Crystal & Symmetry & Case & Method & Remark & Result \\
\hline
alpha-CuGaO2 & - & - & PBEsol+D3 & doubtful & directional harmonic mean hole mass ⟨1/m_h*⟩⁻¹ 0.992 m_e \\
Kr & P6_3/mmc & uniaxial [1-100] strain of +2%, laterally clamped & LDA & - & directional harmonic mean hole mass ⟨1/m_h*⟩⁻¹ 1.545 m_e \\
Tl4CdHgTe4 & P2/m & - & r2SCAN & doubtful: it relaxed to a cell whose proportions differ from the given one's by over 8% & directional harmonic mean hole mass ⟨1/m_h*⟩⁻¹ 0.443 m_e; 50th-percentile optical transition energy 3.235 eV \\
Ag2GeS3 & Cc & - & PBEsol & - & directional harmonic mean hole mass ⟨1/m_h*⟩⁻¹ 0.236 m_e \\
Ga2O3 & Pnma & - & rev-vdW-DF2 & - & directional harmonic mean hole mass ⟨1/m_h*⟩⁻¹ 2.941 m_e \\
NaScSSe & R3m & - & PBEsol+SOC & - & directional harmonic mean hole mass ⟨1/m_h*⟩⁻¹ 0.407 m_e \\
chalcopyrite MgSiP2 & - & - & PBEsol & - & directional harmonic mean hole mass ⟨1/m_h*⟩⁻¹ 0.340 m_e \\
Na3TeF & Pm-3m & +1% isotropic strain within the (001) plane & r2SCAN & - & directional harmonic mean hole mass ⟨1/m_h*⟩⁻¹ 0.819 m_e; ΔE vs. the undeformed cell 1.423 meV per atom; mean in-plane normal stress in the tension-positive convention 0.771 GPa \\
In2AlPAs2 & P3m1 & pressure: 6 GPa & SCAN & - & directional harmonic mean hole mass ⟨1/m_h*⟩⁻¹ 0.197 m_e \\
Ag3PS4 & Pmn2_1 & uniaxial [010] strain of -3.6%, laterally clamped & PBEsol & doubtful & directional harmonic mean hole mass ⟨1/m_h*⟩⁻¹ 0.793 m_e \\
Zn2TiTe4 & I-42m & - & LDA & doubtful: the gap is so narrow that the bands may be inverted & directional harmonic mean hole mass ⟨1/m_h*⟩⁻¹ 0.451 m_e \\
CaZn2O3 & Immm & - & MGGAC & - & directional harmonic mean hole mass ⟨1/m_h*⟩⁻¹ 1.166 m_e \\
SnGe3Se3Te & Pm & - & r2SCAN & - & directional harmonic mean hole mass ⟨1/m_h*⟩⁻¹ 0.391 m_e \\
CdBe3Se2Te2 & R3m & - & r²SCAN+rVV10 & - & directional harmonic mean hole mass ⟨1/m_h*⟩⁻¹ 0.322 m_e \\
ordered Cd0.2Mg0.8Se0.6Te0.4 & Cm & - & AM05 & - & directional harmonic mean hole mass ⟨1/m_h*⟩⁻¹ 0.590 m_e \\
BaSrO4 & C2/m & - & PBEsol & doubtful & directional harmonic mean hole mass ⟨1/m_h*⟩⁻¹ 2.595 m_e \\
ordered Ga0.375Al0.625P0.875As0.125 & R3m & - & TM & - & directional harmonic mean hole mass ⟨1/m_h*⟩⁻¹ 0.378 m_e \\
C31H19N3 & Cc & -1% isotropic strain within the (001) plane & r²SCAN+D3(BJ) & doubtful & directional harmonic mean hole mass ⟨1/m_h*⟩⁻¹ 4.241 m_e \\
Mg3ZnO4 & Cmmm & - & r²SCAN+rVV10 & doubtful & directional harmonic mean hole mass ⟨1/m_h*⟩⁻¹ 1.650 m_e \\
PbLaPSe & R3m & - & r2SCAN & - & directional harmonic mean hole mass ⟨1/m_h*⟩⁻¹ 0.282 m_e \\
C2H2N2O & Pnma & - & r²SCAN-L & - & directional harmonic mean hole mass ⟨1/m_h*⟩⁻¹ 4.211 m_e \\
InAl6Sb7 & R3 & at the lattice parameters of InGa6Sb7 & LDA & - & directional harmonic mean hole mass ⟨1/m_h*⟩⁻¹ 0.171 m_e \\
ordered W0.5Mo0.5AsBr & P3m1 & - & r²SCAN+rVV10 & - & directional harmonic mean hole mass ⟨1/m_h*⟩⁻¹ 3.510 m_e \\
Li2CaPbCl6 & R3 & +3% uniaxial strain along [0001], other dimensions held & PBEsol & doubtful & directional harmonic mean hole mass ⟨1/m_h*⟩⁻¹ 2.388 m_e \\
ordered Rb1.5K0.5CuAs & Pm & - & HSE06 & doubtful & directional harmonic mean hole mass ⟨1/m_h*⟩⁻¹ 2.237 m_e \\
SiGe5N8 & Pm & +1.8% shear strain between [001] and [010] & HSE06 & doubtful: two programs disagree under PBEsol & directional harmonic mean hole mass ⟨1/m_h*⟩⁻¹ 7.272 m_e \\
CdGeCl6 & R-3 & on the lattice of CdSnCl6 & PBEsol & doubtful & directional harmonic mean hole mass ⟨1/m_h*⟩⁻¹ 1.865 m_e \\
AlB6Sb7 & R3 & - & PBEsol & - & directional harmonic mean hole mass ⟨1/m_h*⟩⁻¹ 0.198 m_e \\
Sr2AlNbO6 & Fm-3m & (001) in-plane biaxial strain of +3%, no out-of-plane cell relaxation & LAK & doubtful & directional harmonic mean hole mass ⟨1/m_h*⟩⁻¹ 1.242 m_e \\
GeSb4S7 & P-3m1 & - & LDA & doubtful & directional harmonic mean hole mass ⟨1/m_h*⟩⁻¹ 0.774 m_e \\
ordered Cd0.75Zn0.25S0.75Se0.25 & Amm2 & - & PBEsol & - & directional harmonic mean hole mass ⟨1/m_h*⟩⁻¹ 0.262 m_e; 50th-percentile optical transition energy 5.298 eV \\
MgTl2Se4 & P-42m & - & MS-B86bl & - & directional harmonic mean hole mass ⟨1/m_h*⟩⁻¹ 0.268 m_e \\